Simulation summary

Task: estimate the r²SCAN result for magnesium at the Σ19 (331)[1-10] symmetric tilt grain boundary in face-centered cubic copper (1.11 nm² per solute atom) (remark: this method missed its lab check).
Answer: segregation energy from a substitutional site in bulk Cu (negative if bound) (most stable site) -0.35 eV

Task: estimate the r²SCAN result for Pb at the coincidence interface of Cu(111) with N-terminated TiN(111) (one solute atom per 0.66 nm², matched at 4:3 surface cells, rotated by 30°, TiN strained by -2.4% and -2.4%) (remark: not checked against measurements; an idealized interface, with no sites tried inside the TiN).
Answer: segregation energy from a substitutional site in bulk Cu (negative if bound) (most stable site) 0.12 eV

Task: estimate the r²SCAN result for Au segregant at the N-terminated Cu(111)/WC-type TaN(0001) coincidence interface (A = 0.66 nm² per solute, coincidence lattice of 4:3 surface meshes, azimuthal rotation 30°, TaN strained by -0.6% and -0.6%) (remark: not checked against measurements; an idealized interface, with no sites tried inside the TaN).
Answer: segregation energy from a substitutional site in bulk Cu (negative if bound) (most stable site) -0.02 eV